DFT results

With PET-MAD-S 1.6 (machine-learned potential), we obtain for AgInCl2 (R-3m) (remark: without LO-TO splitting) a highest optical phonon frequency at Γ of 177 cm^-1.